First-principles data

cubic perovskite CrBaO3 (space group Pm-3m) by DFT (r2SCAN) -> theoretical VBM–CBM gap 0.00 eV
SnMgCa3Te5 (space group R-3m) by DFT (r2SCAN) -> average volume per atom 31.3 Å³/atom
HgBeF4 (space group P21/c) by hybrid DFT (HSE06) -> theoretical smallest direct gap 4.76 eV, bandgap calculated with spin–orbit coupling (SOC) 4.50 eV
Sn6MoV8CsSb5 (space group Cmmm) by r2SCAN+rVV10 -> net magnetic moment μ 0.00 Bohr magnetons per atom
Re3N (space group P6_3/mmc) by DFT (r2SCAN) -> formation energy per atom -0.04 eV per atom
Sc2Ca6O9 (space group P-3m1) by DFT (r2SCAN) -> average volume per atom 12.9 Å³/atom
NiBaO2 (space group I-42d) by r2SCAN+U -> net magnetic moment μ 0.00 Bohr magnetons per atom
SnRb(112) surface (space group I4_1/acd) by DFT (r2SCAN) (remark: perhaps lowered by a distortion) -> specific surface energy 0.22 J/m2
HgZr4N3 (space group P63/mmc), (10-10) surface by DFT (r2SCAN) -> specific surface energy 1.82 J/m2
La6Ba8H32Se (space group R-3), K-for-Ba substitution (K_Ba) by derived from HSE06, and from the study of a defect (r2SCAN+rVV10, against HSE06's band edges) -> energy separation between the dopant's acceptor level and the closer band edge 1.50 eV
AuGd15Ca8O32 (space group C2/m) by hybrid DFT (HSE06) -> average volume per atom 16.4 Å³/atom
In2Mn4HgTe4O24 (space group P-1) by r2SCAN+U -> net magnetic moment μ 0.00 Bohr magnetons per atom
Zn4Sc3Li (space group I4_1/amd), no spin by DFT (r2SCAN) -> volumetric mass density 4.78 g/cm3, cohesive energy per atom 2.77 eV per atom, total density of states (TDOS) at EF 0.636 per eV per atom
Sr2(CN2)F2 (space group P63/mmc), (0001) surface by r2SCAN+rVV10 -> semilocal electron affinity χ = E_vac − EC 1.28 eV, depth of the valence band maximum below the vacuum level in semilocal DFT 5.30 eV
BeZrHfGe3Se (space group P4/nmm) by DFT (r2SCAN) -> K0 119 GPa
W31CoN48 (space group Cm) by DFT (r2SCAN) -> formation energy per atom -0.51 eV per atom
V2Ni2AgNaO8 (space group P2_1/m) by hybrid DFT (HSE06) -> theoretical VBM–CBM gap 3.66 eV
CuIr (space group Fd-3m) by DFT (r2SCAN) -> volumetric mass density 16.21 g/cm3, formation energy with respect to competing phases 59 meV/atom, cohesive energy per atom 5.43 eV per atom, total density of states (TDOS) at EF 0.89 per eV per atom
In2TiTe4 (space group I-4) by r2SCAN+rVV10 -> formation energy per atom -0.44 eV per atom
Re2WBa2O12 (space group C2/c) by DFT-PBEsol -> average volume per atom 17.7 Å³/atom
Al7O9N (space group C2/m), interstitial He by DFT (r2SCAN) -> binding energy Eb of one inserted He atom -0.60 eV, effective volume of one added helium atom 1.1 Å3, change in total magnetic moment of the cell on adding one He atom 0.00 μ_B
Re5W3Zr4(111) surface (space group Amm2) by DFT (r2SCAN) -> specific surface energy 3.09 J/m2
TaRbTeO6 (space group P4_122) by hybrid DFT (HSE06) -> theoretical smallest direct gap 3.82 eV
K2PdS (space group P63/mmc) by DFT (r2SCAN) -> formation energy per atom -0.76 eV per atom
TcSi23O48 (space group C2) by hybrid DFT (HSE06) -> theoretical VBM–CBM gap 2.85 eV
In6CuNi2 (space group I4/mmm) by DFT (r2SCAN) -> volumetric mass density 8.07 g/cm3, formation energy with respect to competing phases 2 meV/atom, cohesive energy per atom 3.22 eV per atom, total density of states (TDOS) at EF 0.37 per eV per atom
3R-FeAgO2 by DFT (r2SCAN) -> highest magnetic moment on any atom 3.88 μ_B, saturation magnetic polarisation Js 0.00 T, energy of the lowest non-ferromagnetic order relative to the ferromagnetic state -40 meV per magnetic atom
SrCa6Zn8OsC16O48 (space group R-3) by DFT (r2SCAN) -> net magnetic moment μ 0.00 Bohr magnetons per atom
Mo2NiPt (space group Pmma) by DFT (r2SCAN) -> average volume per atom 14.1 Å³/atom
Cs2MnAlC6N6 (space group Fm-3m) by an optimally tuned hybrid (PBE-based) -> tuned short-range exact-exchange mixing parameter 7.0 %, quadratic spread of the Wannier function used to tune the functional 4.41 Å²
Sn2MoLu3La3(11-20) surface (space group P-62m) by DFT (r2SCAN) -> specific surface energy 1.05 J/m2
Nb2MoO8 (space group Cmcm) by r2SCAN+rVV10 -> average volume per atom 13.8 Å³/atom